First-principles data

Compound & Symmetry & System & Functional & Remark & Orbital magnetoresistance with the field perpendicular to the current (three-axis average, field × mean free path = 100 T nm) [%] & Orbital magnetoresistance with the field perpendicular to the current (three-axis average, field × mean free path = 1000 T nm) [%] & Longitudinal Lorentz-force magnetoresistance Δρ/ρ0 (three-axis mean, B × mean free path = 100 T nm) [%] & Longitudinal Lorentz-force magnetoresistance Δρ/ρ0 (three-axis mean, B × mean free path = 1000 T nm) [%] \\
\hline
K2Mg5Sn3 & I4/mmm & r2SCAN structure & PBEsol + Boltzmann transport with a constant mean free path & not checked against measurements & 5.6 & 120 & 2.8 & 36 \\
Ta3AlC2 & P63/mmc & r2SCAN structure & r2SCAN+SOC + Boltzmann transport with a constant mean free path & not checked against measurements & 5.8 & 280 & 0.90 & 9.3 \\
LiRuGa2 & Fm-3m & r2SCAN structure & r2SCAN+SOC + Boltzmann transport with a constant mean free path & not checked against measurements & 0.34 & 15 & 0.17 & 7.2 \\
ZrIr & Cmcm & r2SCAN structure, axes a < c < b & LAK + Boltzmann transport with a constant mean free path & not checked against measurements & 1.5 & 47 & 0.47 & 7.3 \\